Q: What does r2SCAN give for Mg5HfO4(BO3)2 (P2/m)?
A: The net moment is 0.0 μB/atom.

Q: What does r2SCAN give for Tb3Cu3Sb4 (I-43d) (remark: 4f moments left out)?
A: The net moment is 0.0 μB/atom.

Task: estimate the r2SCAN result for Li2 Te1 (P4/nmm).
Answer: net moment 0.0 μB/atom

Task: estimate the r2SCAN result for C1 Hf3 K1 N4 Y1 (R3m).
Answer: net moment 0.0 μB/atom

Q: What does r2SCAN+rVV10 give for S2 Sb2 Se1 (R3m)?
A: The net moment is 0.0 μB/atom.

Q: What does r2SCAN+rVV10 give for As1 Sb2 Se1 (Cm)?
A: The net moment is 0.0 μB/atom.

Task: estimate the r2SCAN result for Cd1 Se2 Si1 Te2 Zn1 (C2).
Answer: net moment 0.0 μB/atom

Q: What does HSE06 give for Cl3 F3 Ge1 Zn2 (Pna21)?
A: The net moment is 0.0 μB/atom.

Q: What does HSE06 give for Bi1 H1 Mg1 Sr1 (P4/nmm)?
A: The net moment is 0.0 μB/atom.

Task: estimate the r2SCAN result for Mo1 O3 (R3c).
Answer: net moment 0.0 μB/atom

Q: What does r2SCAN+rVV10 give for Mo3 Sb5 Te2 (I4/mmm)?
A: The net moment is 0.0 μB/atom.

Task: estimate the optB86b-vdW result for Br2 Cs1 Na7 (P4/mmm).
Answer: net moment 0.0 μB/atom

Task: estimate the r2SCAN result for NaBa2Ag(BO3)2 (P21/c).
Answer: net moment 0.0 μB/atom

Q: What does r2SCAN+rVV10 give for InNbI3 (P-1)?
A: The net moment is 0.0 μB/atom.

Q: What does r2SCAN give for Ba1 Cd1 P2 Pb1 (R-3m)?
A: The net moment is 0.0 μB/atom.

Q: What does r2SCAN give for Ca3(BO3)2 (R-3c)?
A: The net moment is 0.0 μB/atom.

Task: estimate the r2SCAN result for Co3 H2 Pt1 (R-3m).
Answer: net moment 0.8 μB/atom

Task: estimate the r2SCAN+U result for CuCo3O4 (I4/mcm).
Answer: net moment 0.0 μB/atom

Q: What does r2SCANh give for Bi1 La1 Sr1 Te1 (P4/mmm)?
A: The net moment is 0.0 μB/atom.

Task: estimate the r2SCAN result for Ge13 Y5 (Cmme).
Answer: net moment 0.0 μB/atom

Task: estimate the r2SCAN+U result for Mo1 O4 Ta1 (Cmmm).
Answer: net moment 0.0 μB/atom

Q: What does r2SCAN give for Cd1 Cu6 Zn5 (P-3m1)?
A: The net moment is 0.0 μB/atom.

Q: What does r2SCAN give for spinel CdIn2S4?
A: The net moment is 0.0 μB/atom.

Task: estimate the r2SCAN+rVV10 result for half-Heusler ZrNiSn (F-43m).
Answer: net moment 0.0 μB/atom

Q: What does r2SCAN give for OsO2 (Pbcn)?
A: The net moment is 0.0 μB/atom.

Q: What does r2SCAN+U give for Cr5 O12 (Pbcn)?
A: The net moment is 0.0 μB/atom.

Q: What does r2SCAN+D4 give for SbTe (R-3m)?
A: The net moment is 0.0 μB/atom.

Q: What does r2SCAN give for Ca3 N8 Ta1 Zr4 (R-3m)?
A: The net moment is 0.0 μB/atom.

Q: What does r2SCAN give for Nb3 Si1 (I-4)?
A: The net moment is 0.0 μB/atom.

Task: estimate the r2SCAN+U result for Al1 B2 Cr1 O6 (R-3) (remark: the magnetic order is undecided).
Answer: net moment 0.3 μB/atom

Q: What does r2SCAN give for BiNbO4 (Pnna)?
A: The net moment is 0.0 μB/atom.

Q: What does r2SCAN+U give for O7 Ti1 V2 (P21/c)?
A: The net moment is 0.0 μB/atom.